Computed values

When Cu$_{2}$MgSnTe$_{4}$(101) surface (I$\bar{4}$2m, no. 121) is calculated with r2SCAN+rVV10, the surface formation energy is 0.53 J/m2.

We ran r²SCAN on YNi$_{4}$Ge(10$\bar{1}$0) surface (P6$_{2}$22, no. 180) (remark: on the Y3Ni2Ge side of (10−10), N next to Y, H to Ni and Y) and found that its NH$_{3}$ dissociated-state energy with the fragments next to each other (r2SCAN meta-GGA) is -2.57 eV.

We ran r²SCAN on Mg$_{3}$Co$_{2}$Ge (Fd$\bar{3}$m, no. 227) and found that its calculated band-gap energy is 0.00 eV.

We ran DD-RSH-CAM with spin-orbit coupling on Li$_{4}$Sr$_{2}$YAlSiN$_{6}$ (Cm, no. 8) and found that its calculated DD-RSH-CAM minimum direct gap minus fundamental gap is 0.00 eV.